Calculations on B2PAs [P-4m2] (at 8 GPa) with DFT-r2SCAN yield a computed energy gap of 1.24 eV. Calculations on Cu3Ge [Pm-3m] with DFT-PBEsol yield a volume per atom of 12.2 Å^3/atom. With DFT-PBEsol, we obtain for monoclinic Sn₂SrCs₂Se₄ [C2/m, monoclinic] a ΔHf of -1.10 eV per atom. Calculations on orthorhombic LiNaK₂SSe [Pmm2, orthorhombic] (+1% equibiaxial strain in (100), other strain components zero) with r2SCAN+D3(BJ) yield a static εr of 9.5.